First-principles data

HSE06 predicts that an O vacancy (charge +1; the missing O was bonded to 1 In and 2 Ga; nearest metals Ga at 2.2 Å, In at 2.3 Å, Ga at 2.9 Å, In at 2.9 Å and Zn at 3.6 Å) in non-crystalline InGaZnO4 (remark: not checked against measurements; a learned potential made the glass) has a ΔE vs. the mean of the q+1 and q−1 charge states (state q never stable if ΔE > 0) of 0.72 eV.
HSE06 predicts that an O vacancy holding one H (charge 0; as H on metal; the missing O was bonded to 1 In and 3 Ga; nearest metals Ga at 2.1 Å, In at 2.1 Å, Ga at 2.3 Å, Ga at 2.4 Å and Ga at 3.3 Å) in amorphous In-Ga oxide (In:Ga = 1:2) (remark: not checked against measurements; a learned potential made the glass) has a ΔE vs. the mean of the q+1 and q−1 charge states (state q never stable if ΔE > 0) of 0.77 eV.
HSE06 gives an O vacancy holding one H (charge 0; as H on metal; the missing O was bonded to 2 In and 2 Zn; nearest metals Zn at 1.9 Å, In at 2.1 Å, In at 2.3 Å, Zn at 2.4 Å and Ga at 2.7 Å) in a-In–Ga–Zn–O with cation ratio In:Ga:Zn = 2:1:2 (remark: not checked against measurements; a learned potential made the glass; it may ionize in a larger cell) a ΔE vs. the mean of the q+1 and q−1 charge states (state q never stable if ΔE > 0) of 1.85 eV.
HSE06 predicts that an O vacancy (charge +1; the missing O was bonded to 4 In; nearest metals In at 1.9 Å, In at 2.1 Å, In at 2.5 Å, Zn at 2.9 Å and In at 2.9 Å) in indium zinc oxide (amorphous, 1 In per 2 Zn) (remark: not checked against measurements; a learned potential made the glass; it may ionize in a larger cell) has a ΔE vs. the mean of the q+1 and q−1 charge states (state q never stable if ΔE > 0) of 0.25 eV.
HSE06 gives an O vacancy (charge +1; the missing O was bonded to 1 In and 2 Ga; nearest metals Ga at 1.9 Å, Ga at 2.0 Å, In at 2.5 Å, In at 2.9 Å and Ga at 3.2 Å) in indium gallium oxide (amorphous, 1 In per 1 Ga) (remark: not checked against measurements; a learned potential made the glass; it may ionize in a larger cell) a ΔE vs. the mean of the q+1 and q−1 charge states (state q never stable if ΔE > 0) of 1.10 eV.
HSE06 gives an O vacancy (charge +1; the missing O was bonded to 1 Ga and 3 Zn; nearest metals Zn at 1.9 Å, Zn at 2.0 Å, Zn at 2.1 Å, Ga at 2.1 Å and Ga at 3.2 Å) in gallium zinc oxide (amorphous, 1 Ga per 1 Zn) (remark: not checked against measurements; a learned potential made the glass) a ΔE vs. the mean of the q+1 and q−1 charge states (state q never stable if ΔE > 0) of 1.32 eV.
HSE06 gives an O vacancy (charge +1; the missing O was bonded to 2 Ga and 2 Zn; nearest metals Zn at 1.6 Å, Ga at 1.8 Å, Ga at 2.3 Å, Zn at 2.4 Å and Ga at 3.4 Å) in a-In–Ga–Zn–O with cation ratio In:Ga:Zn = 1:3:2 (remark: not checked against measurements; a learned potential made the glass) a ΔE vs. the mean of the q+1 and q−1 charge states (state q never stable if ΔE > 0) of 0.98 eV.
HSE06 gives an O vacancy holding two H (charge +1; as two H on metals; the missing O was bonded to 1 In and 3 Zn; nearest metals In at 1.9 Å, Zn at 2.1 Å, Zn at 2.2 Å, Zn at 2.4 Å and In at 3.3 Å) in indium zinc oxide (amorphous, 1 In per 3 Zn) (remark: not checked against measurements; a learned potential made the glass; the structure isn't a minimum in HSE06) a ΔE vs. the mean of the q+1 and q−1 charge states (state q never stable if ΔE > 0) of 2.10 eV.
HSE06 gives an O vacancy (charge +1; the missing O was bonded to 2 In and 1 Ga; nearest metals Ga at 1.7 Å, In at 2.1 Å, In at 2.4 Å, Ga at 3.4 Å and Zn at 3.5 Å) in amorphous In-Ga-Zn oxide (In:Ga:Zn = 3:1:2) (remark: not checked against measurements; a learned potential made the glass) a ΔE vs. the mean of the q+1 and q−1 charge states (state q never stable if ΔE > 0) of 0.86 eV.
HSE06 gives an O vacancy (charge +1; the missing O was bonded to 3 Ga; nearest metals Ga at 1.7 Å, Ga at 2.4 Å, Zn at 3.3 Å, Zn at 3.4 Å and Ga at 3.5 Å) in gallium zinc oxide (amorphous, 2 Ga per 1 Zn) (remark: not checked against measurements; a learned potential made the glass) a ΔE vs. the mean of the q+1 and q−1 charge states (state q never stable if ΔE > 0) of 0.66 eV.
HSE06 predicts that an O vacancy (charge +1; the missing O was bonded to 4 In; nearest metals In at 2.2 Å, In at 2.3 Å, In at 2.3 Å, In at 2.4 Å and In at 3.6 Å) in indium gallium oxide (amorphous, 3 In per 1 Ga) (remark: not checked against measurements; a learned potential made the glass; it may ionize in a larger cell) has a ΔE vs. the mean of the q+1 and q−1 charge states (state q never stable if ΔE > 0) of 0.45 eV.
HSE06 predicts that an O vacancy (charge +1; the missing O was bonded to 2 Ga and 1 Zn; nearest metals Ga at 1.8 Å, Ga at 1.9 Å, Zn at 2.1 Å, Ga at 3.2 Å and In at 3.5 Å) in amorphous In-Ga-Zn oxide (In:Ga:Zn = 10:1:1) (remark: not checked against measurements; a learned potential made the glass; it may ionize in a larger cell) has a ΔE vs. the mean of the q+1 and q−1 charge states (state q never stable if ΔE > 0) of 1.38 eV.